Calculated properties

| Compound | Space group | Method | Remark | Calculated band gap Eg [eV] | lab value |
|---|---|---|---|---|---|
| rhombohedral barium thorium arsenide BaThAs2 | R-3m | hybrid DFT (HSE06) | - | 0.65 | - |
| tetragonal Ba-Sr-Pb-Bi compound BaSr4PbBi2 | I-4m2 | hybrid DFT (HSE06) | - | 0.96 | - |
| monoclinic lanthanum bismuth selenide La3Bi5Se12 | Cm | hybrid DFT (HSE06) | - | 1.71 | - |
| PdPtI4 | P-1 | hybrid DFT (HSE06) | - | 1.32 | - |
| hexagonal mercury cadmium fluoride Hg2CdF6 | P-62m | hybrid DFT (HSE06) | - | 3.20 | - |
| tetragonal barium neodymium zinc oxide BaNd2ZnO5 | I4/mcm | DFT (r2SCAN) | 4f levels left out | 3.50 | - |
| tetragonal Sb | I4/mcm | DFT (PBE) | - | 0.00 | Sb (amorphous): band gap = 0.1 eV |
| La2MgAg2 | P4/mbm | DFT (r2SCAN) | - | 0.00 | - |
| rhombohedral strontium nickel fluoride SrNiF6 | R-3m | r2SCAN+rVV10 | - | 2.08 | - |
| CaGeO2(OH)2 | P21/c | DFT (PBE) | - | 2.49 | - |
| YInSe2Br2 | Pmm2 | hybrid DFT (HSE06) | - | 1.66 | - |
| rhombohedral Ba2SbCl | R-3m | HSEsol | - | 1.37 | - |
| orthorhombic europium platinum antimonide EuPtSb | Pnma | DFT (r2SCAN) | - | 0.00 | - |
| rhombohedral lithium molybdenum bromide Li3MoBr6 | R32 | r2SCAN+D4 | - | 2.33 | - |
| monoclinic neodymium manganese rhenium oxide NdMnReO6 | P2_1 | r2SCAN+U | 4f levels left out | 1.57 | - |
| tetragonal YOCl | - | G0W0 with spin-orbit coupling | - | 7.15 | - |